Compound & Symmetry & Case & Theory & Result \\
\hline
Sc2Fe3Al & P63/mmc & Y substituting for Sc, 1 in 12 & GGA-PBEsol & DOS near E$_F$ (about ±0.4 eV) 0.926 states/eV per atom; near-E$_F$ spin polarization -13.08 %; total spin moment per cell 19.72 Bohr magnetons; maximum local spin moment 1.457 Bohr magnetons \\
MgFeIr$_2$ & Fm-3m & - & SevenNet-0 (machine-learned potential) & formation energy per atom -0.2 eV per atom \\